Crystal & Symmetry & Case & Functional & Result \\
\hline
Sc4Ir & P-1 & - & BLYP & density of states within about 0.4 eV of the Fermi level 1.161 states/eV per atom \\
A15 Mo$_3$Pt & - & - & r2SCAN meta-GGA & density of states within about 0.4 eV of the Fermi level 0.929 states/eV per atom; shear modulus (Hill average) 90.91 GPa; Young's modulus (Hill average) 246.6 GPa; elastic constant C11 520.4 GPa; elastic constant C12 168.2 GPa; elastic constant C44 56.44 GPa \\
ZrNi2Cu3 & Cmmm & - & DFT (PBEsol) & density of states within about 0.4 eV of the Fermi level 0.616 states/eV per atom \\
Y$_2$Co$_2$In & Immm & - & r2SCAN meta-GGA & density of states within about 0.4 eV of the Fermi level 0.743 states/eV per atom; spin polarisation near the Fermi level -39.32 %; highest zone-centre vibration of the computed cell 274.7 cm⁻¹; largest spin moment on one atom 1.615 μB \\
Ag2PdPt5 & Amm2 & - & WC & density of states within about 0.4 eV of the Fermi level 1.084 states/eV per atom \\
NbW3Si8 & Pmmm & - & DFT-LDA & density of states within about 0.4 eV of the Fermi level 0.223 states/eV per atom \\
Cu$_2$CdGeSeSTe$_2$ & Cm & - & MS2 & density of states within about 0.4 eV of the Fermi level 0.099 states/eV per atom \\
Ba$_2$Cd$_2$Au$_4$ZnAg & C222 & - & HSE06 hybrid DFT & density of states within about 0.4 eV of the Fermi level 0.359 states/eV per atom; shear modulus (Hill average) 11.89 GPa; Young's modulus (Hill average) 33.14 GPa; highest zone-centre vibration of the computed cell 132.3 cm⁻¹; Poisson's ratio (Hill average) 0.394; longitudinal speed of sound in a polycrystal 2.655 km/s \\
CuGe$_2$P$_3$ & Cm & - & DFT-LDA & density of states within about 0.4 eV of the Fermi level 0.109 states/eV per atom \\
ordered Mg$_{0.25}$Zn$_{0.75}$ZrRh & I4mm & ε_[001] = -2.4%, uniaxial & DFT (PBEsol) & density of states within about 0.4 eV of the Fermi level 0.604 states/eV per atom; energy relative to the unstrained cell 4.297 meV/atom; uniaxial stress, positive in tension -3.551 GPa \\
Ir$_6$Zn$_3$Al$_2$Ga & Immm & - & HSE06 hybrid DFT & density of states within about 0.4 eV of the Fermi level 0.194 states/eV per atom; energy of mixing from Ir2ZnGa and Ir2ZnAl in the Fm-3m structure -1.297 meV/atom \\
PdNi$_2$AgSn$_2$ & Cmmm & - & r2SCAN meta-GGA & density of states within about 0.4 eV of the Fermi level 0.470 states/eV per atom \\
ordered ZrTaSe$_{0.75}$S$_{0.25}$ & I4mm & - & HSEsol & density of states within about 0.4 eV of the Fermi level 0.387 states/eV per atom \\
TiAuIn$_2$ & P4/mmm & - & HSE06 hybrid DFT & density of states within about 0.4 eV of the Fermi level 0.459 states/eV per atom \\
ordered WZrS$_{3.5}$Se$_{0.5}$ & P3m1 & at the lattice parameters of W$_2$Mo$_2$S$_7$Se & DFT-LDA & density of states within about 0.4 eV of the Fermi level 0.341 states/eV per atom \\
Ta2TiAl9 & Fmmm & - & HSE06 hybrid DFT & density of states within about 0.4 eV of the Fermi level 0.213 states/eV per atom \\